First-principles data

compound	symmetry	functional	remark	alloy formation enthalpy from the Pm parent compounds In2Ga2PSbAs2 and In2Ga2PSbN2 [meV/atom]
monoclinic In2Ga2PSbAsN	No. 6	PBEsol+D3(BJ)	doubtful: it includes the strain energy of another functional's geometry	43.73